[LDA] InNiF6 (R-3), Pb substituting for In, 1 in 4: total magnetization of the cell = 4.999 μ_B, maximum local spin moment = 1.016 μ_B
[rVV10] Se2S (P21), antimony-for-selenium substitution (site 2 of 2), 1/24 substitution: total magnetization of the cell = 1 μ_B, maximum local spin moment = 0.231 μ_B
[rVV10] PdSiS3 (C2/m), gold-for-palladium substitution, 1/6 substitution (remark: doubtful: the moment doesn't fit the electron count, so bands are partly filled on this k-mesh): total magnetization of the cell = 0.777 μ_B, maximum local spin moment = 0.236 μ_B
[r2SCAN] La3AlO6 (Cmc21), hydrogen-for-oxygen substitution (site 3 of 4), 1/24 substitution: total magnetization of the cell = 1 μ_B, maximum local spin moment = 0.054 μ_B